MACE-MPA-0 (machine-learned potential) run on AgInTeSe (P1), P1 order with 58% unlike pairs finished: energy of formation = -0.38 eV per atom
GGA-PBEsol run on Hf2V7C6 (P1, triclinic) finished: energy of formation = -0.57 eV per atom
HSE run on Tl2PbF2I4 (I4/mmm, tetragonal) finished: energy of formation = -0.96 eV per atom
PET-OMat-S (machine-learned potential) run on W2Ti3Hf2N7 (R3m, rhombohedral) finished: energy of formation = -1.24 eV per atom
r2SCAN+D3(BJ)-ATM+SOC run on Sc5SiTe4 (I4/m, tetragonal) (remark: doubtful: it includes the strain energy of another functional's geometry) finished: energy of formation = -1.28 eV per atom
rev-vdW-DF2 run on HfTiVTe6 (P3m1) finished: energy of formation = -0.60 eV per atom
PET-OMAD-S (machine-learned potential) run on In5SiS4 (I4/m, tetragonal) finished: energy of formation = -0.37 eV per atom
optB88-vdW run on MoRu2Al6 (Fmmm, orthorhombic) (remark: doubtful: it includes the strain energy of another functional's geometry) finished: energy of formation = -0.44 eV per atom
r²SCAN run on VCuCd2 (P4/mmm) (remark: not the ground state; doubtful) finished: energy of formation = 0.22 eV per atom
DFT-LDA run on ScPd2Ga (Cmcm, orthorhombic) (remark: doubtful: it includes the strain energy of another functional's geometry) finished: energy of formation = -0.88 eV per atom
DFT-LDA run on CaAgBi2 (P4/nmm) finished: energy of formation = -0.47 eV per atom
DFT-LDA run on SiGe (I-4m2) finished: energy of formation = 0.30 eV per atom
r²SCAN run on TiPtGeSi (Pmn21) finished: energy of formation = -0.47 eV per atom
vdW-DF-cx run on YNi4Si6 (I-42m) (remark: doubtful: it includes the strain energy of another functional's geometry) finished: energy of formation = -0.48 eV per atom
DFT-LDA run on ordered Al0.5In0.5SiTe3 (P312, trigonal) finished: energy of formation = -0.22 eV per atom
HSE run on Sr2AuSb (Fm-3m) finished: energy of formation = -0.98 eV per atom